DFT results

formula & case & theory & remark & in-plane film strain due to the basal lattice mismatch (positive if tensile) [%] & in-plane strain ε$_c$ imposed through lattice constant c (tensile > 0) [%] \\
\hline
rutile TiO2 with 2 Ga for Ti and 1 O vacancy in 8 formula units & lowest arrangement found, (101) film clamped to the lattice of IrO2, space group P1 & r2SCAN+rVV10 & not checked against measurements; for one orientation of the dopants; the film keeps a shear from its dopants' order & -2.33 & 6.29 \\